Calculated properties

Task: estimate the GGA-PBEsol result for a film with its surfaces parallel to the (001) planes of AgHf (thickness ≈ 13 Å, Ta substituted for the outermost Hf).
Answer: density of states within about 0.2 eV of the Fermi level 0.898 states/eV per atom

Q: What does GGA-PBEsol give for a (10-10) slab of Pd3Sc2Mg (space group P-3m1, trigonal) (11.9-Å-thick slab)?
A: The density of states within about 0.2 eV of the Fermi level is 0.609 states/eV per atom.

Q: What does r²SCAN+SOC give for a (100) slab of Ga2TiZr2 (space group P4/mbm, tetragonal) (3.5-Å-thick slab)?
A: The density of states within about 0.2 eV of the Fermi level is 0.775 states/eV per atom, the largest spin moment on one atom is 1.453 μB and the largest orbital moment on one atom, in size is 0.033 μB.

Task: estimate the r²SCAN+SOC result for the (001) surface of Ta2Mo3 (space group P4/mmm) (8.0 Å film).
Answer: density of states within about 0.2 eV of the Fermi level 1.384 states/eV per atom

Task: estimate the LDA result for a (111) slab of ordered W0.5Mo0.5 (space group Fd-3m, cubic) (7.3-Å-thick slab).
Answer: density of states within about 0.2 eV of the Fermi level 0.808 states/eV per atom

Q: What does HSE06 give for a (001) slab of ordered Hf0.2Zr0.4Ti0.4N (space group Immm, orthorhombic) (15.6-Å-thick slab) (remark: doubtful)?
A: The density of states within about 0.2 eV of the Fermi level is 0.388 states/eV per atom.

Task: estimate the r²SCAN+SOC result for Ti2PtCuAl2 (space group P-6m2).
Answer: density of states within about 0.2 eV of the Fermi level 0.805 states/eV per atom

Q: What does HSE06 give for RhCu2Al3 (space group P4/mmm)?
A: The density of states within about 0.2 eV of the Fermi level is 0.309 states/eV per atom.